| compound | case | method | result |
|---|---|---|---|
| reactant complex of the gas-phase abstraction Ti(N(CH3)2)2Cl2 + OH → Ti(CH3NCH2)(N(CH3)2)Cl2 + H2O | multiplicity: doublet | ωB97X-D3(BJ) | d(C–H) for the bond broken by the reaction 1.10 angstrom; carbon-hydrogen bond order from Mayer analysis for the bond that the reaction breaks 0.94; r_O–H (bond formed during the reaction) 2.34 angstrom; Mayer bond order of the new O–H bond made by the reaction 0.00 |
| transition state of the gas-phase abstraction Ru(MeCp)2 + CH3 → Ru(cyclo[C(CH2)CHCHCHCH])(MeCp) + CH4 | doublet-state reaction | ωB97X-D3(BJ) | breaking C–H bond length 1.29 angstrom; C-H Mayer bond order (breaking bond) 0.56; C-H distance (forming bond) 1.41 angstrom; Mayer bond order of the forming C-H bond 0.49 |